1. W2NiAl5 in P4/mmm, neutral Al-on-W antisite (next to 8 Al and 4 Ni), 32-atom cell: PBEsol average outward displacement of the defect's nearest neighbors -0.014 angstrom, largest atomic shift in the host crystal 0.127 angstrom
2. In3AlO6 in R3, Cd substituting for In (site 3 of 3), 1 in 12: r2SCAN substitution energy E_sub 3.20 eV